First-principles data

Q: What does r2SCAN+SOC give for a (110)-oriented surface of BaSrIn (space group F-43m) (14.4 Å slab)?
A: The work function is 2.71 eV.

Task: estimate the optB86b-vdW result for a freestanding sheet of nickel diselenide (NiSe2) (space group P-3m1) (3 monolayers).
Answer: work function 5.28 eV

Q: What does r2SCAN meta-GGA give for a (100)-oriented surface of Pd4Ni5 (space group I4/mmm) (7.8 Å slab)?
A: The work function is 4.49 eV.

Task: estimate the HSE06 hybrid DFT result for a (10-10)-oriented surface of LuAuIn (space group P-62m) (13.3 Å slab).
Answer: work function 3.82 eV

Task: estimate the r2SCAN meta-GGA result for a (001)-oriented surface of ZrTiGe (space group I4/mmm) (22.3 Å slab).
Answer: work function 3.19 eV

Task: estimate the rev-vdW-DF2 result for a sheet of SnMoSe3Te (space group Pm) (2 layers) (remark: doubtful).
Answer: work function 5.50 eV

Task: estimate the SG4 result for a (100)-oriented surface of CaCu2O3 (space group Pmmn) (6.1 Å slab).
Answer: work function 3.80 eV

Q: What does HSE06 hybrid DFT give for a (100)-oriented surface of MgPt2Al (space group I4/mmm) (8.2 Å slab)?
A: The work function is 4.48 eV.